{"compound": "Pt3SnS2Se6", "space_group": "Pm", "system": "isolated sheet, 2 monolayers", "method": "r2SCAN+D3(BJ)+SOC", "remark": "doubtful", "ionization potential (IP) [eV]": 5.9}
{"compound": "V3NbTa2N6", "space_group": "P-6", "system": "neutral antisite Nb on the Ta sublattice (site 1 of 2), 36-atom supercell, elemental reference states", "method": "TM", "remark": "doubtful: it includes the strain energy of another functional's geometry", "E_f [eV]": 0.0}
{"compound": "Ni3PdCo3", "space_group": "R3", "system": "neutral missing Pd atom, 28-atom supercell, elemental reference states", "method": "r2SCAN+rVV10", "remark": "doubtful: it includes the strain energy of another functional's geometry", "E_f [eV]": 1.9}
{"compound": "LaSeS", "space_group": "Cm", "method": "hybrid DFT (HSE06)", "enthalpy of formation [eV/atom]": -2.0}
{"compound": "MgHf2Ni2", "space_group": "P4/mbm", "method": "MACE-MPA-0 (machine-learned potential)", "elastic stiffness coefficient c44 [GPa]": 57.15, "Poisson's ratio from the Hill-averaged bulk and shear moduli": 0.342, "longitudinal sound speed in the polycrystalline material [km/s]": 4.228, "polycrystalline shear wave velocity [km/s]": 2.074, "Debye temperature from elastic constants [K]": 269.3}
{"compound": "permanganate of potash", "system": "thin (001)-oriented layer, thickness of about 11 Å, with substitution of the outermost O by S", "method": "DFT (r2SCAN)", "conduction band minimum below the vacuum level [eV]": 5.7}
{"compound": "V2Si2O7", "space_group": "C2/m", "method": "r2SCAN+D3(BJ)", "largest atomic spin magnetic moment [Bohr magnetons]": 1.690}
{"compound": "NiPtTa4", "space_group": "P4/mcc", "method": "DFT (r2SCAN)", "unit-cell parameter a [Å]": 6.282, "length of lattice vector c [Å]": 5.027, "density [g cm⁻³]": 16.36, "mean nearest-neighbour distance [Å]": 2.585, "minimum atomic pair distance r_min [Å]": 2.514}